Simulation summary

At the r2SCAN+rVV10 level, the reaction Si-H + HCl → Si-Cl + H2 of one molecule with one Si-H bond in amorphous silicon nitride with excess silicon and 13 at.% incorporated H (SiN:H, simulated as Si52N56H16) (at one 1.5 Å bond picked for a low transition state and for a low product, with the attacked Si bonded to 1 H, 2 N and 1 Si, and the leaving H to 1 Si) (remark: the glass is a bond-switching model) shows a zero-point correction to the energy of the molecule beside the bond before it reacts (relative to the free gas and the empty glass) of 0.04 eV, a zero-point correction to the transition-state energy (relative to the free gas and the empty glass) of -0.01 eV and a zero-point correction to the reaction energy (from the free gas and the empty glass, with the by-product removed to the gas) of -0.10 eV.
At the DD-r2SCAN + one-dimensional multiphonon theory with HSE06 coupling level, Sn on In's site next to a vacancy of O in bixbyite In2O3 in Ia-3 (on the In site with 6 O neighbours at a mean 2.19 Å, net spin 1 μB at charge +2 and 0 μB at charge +1) (remark: one charge is never the lowest (negative U); the pair isn't bound at some charges; from an extrapolated curve; near or past the s-wave limit, so it only shows fast capture; such values missed their lab check badly, and real capture can be far faster) shows a direct multiphonon capture cross-section at 300 K (electron capture at charge +2) of 5e-12 cm².
At the LAK with a full core hole on r2SCAN geometries level, an O atom (neighbours Zn at 1.97 Å (which has 4 O), In at 2.20 Å (3 O), In at 2.23 Å (6 O), In at 2.41 Å (6 O); 2.62 Å from the defect) at an O vacancy (charge 0; the missing O was bonded to 1 In and 2 Zn; nearest metals In at 1.3 Å, Zn at 1.7 Å, Zn at 2.7 Å, Zn at 2.8 Å and Zn at 3.2 Å) in amorphous In-Ga-Zn oxide (In:Ga:Zn = 5:1:6) (remark: such values missed their lab check; a learned potential made the glass; includes a lasting rearrangement of the glass) shows a shift of the onset of the O K-edge absorption (relative to the same atom without the defect) of -0.03 eV and a shift of the centroid of the O K-edge absorption (relative to the same atom without the defect) of -0.22 eV.
At the rev-vdW-DF2 level, the band of the O-H stretch of hydrogen-bonded OH bonded to Si (one mode per cell) at the reacting site before the step Hf-O-H* + Zr(NMe2)4 → Hf-O-Zr(NMe2)3* + HNMe2 (earlier: HfCl4 binds at O-H and loses Cl as HCl, then H2O replaces the grafted group's Cl with OH, releasing HCl (three times)) on α-cristobalite SiO2(101) with 4.9 single silanols per nm² (1.6 nm² cell) (remark: such values missed their lab check in r2SCAN+rVV10) shows a harmonic wavenumber of 3229 cm-1.
According to PBEsol with a finer k-mesh on r2SCAN+rVV10 geometries, a shorted capacitor of polar (Pca21) Hf0.5Zr0.5O2 (001) between Si-ended CoSi2(001) electrodes (8 cation planes thick, ordered alloy, fluorite-type CoSi2 strained to fit the film, abrupt single-domain model, polarization counted from cubic fluorite, with 1 O added for each outermost cation at its top interface) (remark: not checked against measurements; the electrode is strained by up to 5.1%; an electrode reconstructed) has an energy difference between the polarities (polarized up minus down) of -0.11 J/m².
At the RPBE level, a regular Al-O bond near the interface of amorphous Al2O3 on SnO(001) (0.4 Å into the amorphous Al2O3 from interface 1, total charge 0, reaction: Al-O + HF → Al-F + H-O) (remark: one path at one site in one model; the bonds that change differ from those named; an end point may not be fully relaxed; may include a change elsewhere in the stack; more than one step, with one saddle converged; HSE06 and r2SCAN have different tops; not checked against measurements) shows a reverse barrier of 0.99 eV.
At the HSE06+D3(BJ) level, a near-interface V_N–F complex for h-BN on single-layer WSe2 (1.9 Å into the h-BN from interface 1) (remark: one site in one model; this method missed its lab check) shows an isotropic B-11 hyperfine coupling of the atom with the most spin (charge state +1) of 439.1 MHz.
According to HSE06 hybrid DFT, Sr on Hf's site next to a vacancy of O in monoclinic HfO2 in P21/c (on the O site with 3 Hf neighbours at a mean 2.08 Å, net spin 0 μB at charge 0 and 1 μB at charge -1) (remark: such barriers missed their lab check, and real ones can be far lower) has a classical capture barrier from the configuration-coordinate curves (electron capture at charge 0) of 0.00 eV and a Marcus capture barrier (electron capture at charge 0) of 0.00 eV.
According to r2SCAN on r2SCAN+rVV10 geometries, reacted NF3 (split into F2N (on Pd) and F (on Pd)) on clean Pd(111) surface (coverage 0.95 per nm²) (remark: other products may be lower) has a work function with the adsorbate of 5.74 eV.
At the r2SCAN meta-GGA level, B interstitial migration in elemental tantalum in Im-3m, cubic (at the highest saddle for diffusion in three dimensions, B next to 4 Ta) shows a vibrational energy ħω of B in the fixed host (lower of two modes across the path) of 86 meV and a vibrational energy ħω of B in the fixed host (higher of two modes across the path) of 86 meV.
At the rev-vdW-DF2 level, an ordered monolayer of the carboxylic acid C19H38O2 (R-COOH → RCOO* + ½ H2, R = octadecyl) on Ta-terminated (0001) face of θ-TaN (4.48 molecules per nm², 1 per cell) (remark: this kind of calculation missed its lab check; a carboxylate has bent over, and binds through its carbon too) shows a monolayer thickness (from the uncoated surface's top atom to the molecules', not counting H) of 19.6 Å.
According to DD-RSH-CAM, a Ni-on-Al substitution (Ni_Al) in ordered In0.5Al0.5P in P-4m2, tetragonal (remark: less sure for a partly filled d or f shell; this method missed its lab check) has a transition level above valence band (0/-1) of 0.12 eV and a transition level below conduction band (0/-1) of 2.25 eV.
At the HSE06 hybrid DFT level, a Si atom (bonded to 4 O at 1.57 to 2.04 Å; 4.3 Å from the defect's centre; 2.5 Å into the amorphous SiO2 from the interface at the Ga face (0001) of GaN) at an O vacancy with added H (charge +3; 1.6 Å into the amorphous SiO2 from the interface at the Ga face (0001) of GaN) in a stack of GaN with SiO2 films on its polar faces (remark: one small model of the interface; atoms move off their sites; the passivant doesn't stay bonded at the defect) shows an intrinsic-atomic-orbital (IAO) charge of Si (ground state) of 1.79 e.
According to r2SCAN ΔSCF on r2SCAN+rVV10 geometries, an N atom (bonded to 2 N, and to Zr of the surface) of intact adsorbed benzotriazole on hydroxylated monoclinic ZrO2(-111) surface (4.5 bridging OH/nm²) (coverage 0.75 per nm²) (remark: its lab check passed, but had no case like this; at best metastable, as a reacted form is lower; a bond of the surface opens) has a core-level N 1s binding energy (from the vacuum level of the adsorbate-free surface, calibrated to one measured line) of 405.59 eV.
At the HSE06 (relaxed in HSE06) level, H interstitial in amorphous In-Sn-Zn-O (In:Sn:Zn = 1:1:1) (150-atom sample no. 6, Fermi level at the conduction band minimum, against ½H2) (remark: a learned potential made the glass; not checked against measurements) shows a formation energy at the most stable site (charge +1) of -1.37 eV, a formation energy at the most stable site (charge -1, counting only the hydride at -1) of 1.27 eV and a formation energy at the most stable site (charge -1, as a hydroxyl beside two trapped electrons) of 0.22 eV.
At the r2SCAN+rVV10 level, Ruddlesden-Popper Sr4Ti3O10 with 1 La_Sr + 1 Sc_Ti in a supercell of 2 formula units (lowest arrangement found, stress-free, space group P1) (remark: not checked against measurements; the Ruddlesden-Popper cell can't hold tilts that may lower it) shows a mean bond length of Sr of 2.690 Å, a shortest bond of Sr of 2.456 Å, an effective coordination number of Sr of 9.5, a largest displacement of Sr from its ideal site of 0.06 Å, a mean bond length of La of 2.649 Å and a shortest bond of La of 2.398 Å.
At the PBEsol ΔSCF on r2SCAN geometries level, Cl on O's site next to Zn on Ga's site in β-Ga2O3 in C2/m (charge 0, on the O site with 3 Ga at 1.84 to 1.94 Å and the Ga site with 4 O at 1.84 to 1.87 Å, atom: O with 2 Ga at 1.81 to 1.87 Å and 1 Zn at 1.86 Å, 1.9 Å from the defect) (remark: such values missed their lab check) shows a core-level O 1s binding-energy shift (relative to the same site in the perfect crystal) of -0.51 eV and a core-level O 1s binding-energy shift (relative to the mean over O's sites in the perfect crystal) of -0.40 eV.
At the r2SCAN ΔSCF level, a K-on-Sn substitution (K_Sn) in tetragonal tin(II) oxide (charge -1, atom: Sn with 4 O at 2.15 to 2.30 Å, 3.7 Å from the defect) (remark: such values missed their lab check, which had only other elements) shows a core-level Sn 3d binding-energy shift (relative to the perfect crystal) of -0.39 eV, an initial-state part of the Sn 3d shift (relative to the perfect crystal) of -0.38 eV and a final-state (screening) part of the Sn 3d shift (relative to the perfect crystal) of -0.01 eV.
At the r2SCAN+rVV10 level, wurtzite ZnO doped with 25% Be on the cation sites ((0001) film at +3% biaxial strain, one quasi-random Zn36Be12O48 cell, lowest unconstrained path found for polarization reversal in 48 formula units) (remark: not checked against measurements) shows a switching barrier of 44.9 meV per formula unit.
At the RPBE level, Mg substituting for Si at the (113) twin boundary in C54 TiSi2 (one solute atom per 0.72 nm², with a the shortest axis and c the longest) (remark: not checked against measurements) shows a segregation energy from a substitutional site in bulk TiSi2 (negative if bound) (most stable site) of -1.50 eV.
According to r2SCAN-D4//ωB97X-D3(BJ), the reactant complex of the gas-phase reaction Ru(C2H5)Cp(CO)2 + Si(O)(OSiH3)2 → Ru(OSi(OSiH3)2(CH2CH3))Cp(CO)2 (singlet; second reactant: a molecular model of a silanone, which is an Si=O; surface modeled: silica) (remark: not checked against measurements) has an enthalpy at 298 K relative to the separated reactants of -59.9 kJ/mol.
At the r2SCAN meta-GGA level, rhenium at the tin position in rutile SnO₂ (spin magnetic moments of 2 and 3 μB in charge states +1 and 0, respectively) (remark: one charge would lose its carrier to a band; such values missed their lab check) shows a relaxation energy (charge +1, from the geometry of charge 0) of 0.79 eV, a Huang Rhys factor (charge +1, from the geometry of charge 0) of 13, an effective phonon energy (charge +1, along the +1/0 configuration coordinate) of 55 meV, a relaxation energy (charge 0, from the geometry of charge +1) of 0.71 eV, a Huang Rhys factor (charge 0, from the geometry of charge +1) of 11 and an effective phonon energy (charge 0, along the +1/0 configuration coordinate) of 55 meV.
According to DD-RSH-CAM, the O interstitial (O_i) in ordered Mg0.5Zn0.5Se in P-4m2, tetragonal (an ordered alloy) has a distance from the O atom to its nearest neighbour, Se (charge +1) of 1.73 Å, a distance from the O atom to its nearest neighbour, Se (charge 0) of 1.81 Å and a distance from the O atom to its nearest neighbour, Mg (charge -2) of 1.93 Å.
According to HSE06 hybrid DFT, an O vacancy with added H near the interface of HfO2 on Si(001) (1.1 Å into the amorphous HfO2 from interface 1, the upper (001) face of Si against HfO2) (remark: one site in one model) has a net spin moment (charge state 0) of 1 μB, a length of the H atom's shortest bond, to Si (charge state 0) of 1.720 Å, an intrinsic atomic orbital (IAO) charge of the H atom (charge state 0) of -0.23 e and a largest Hirshfeld spin of one atom, on Si (charge state 0) of 0.28 μB.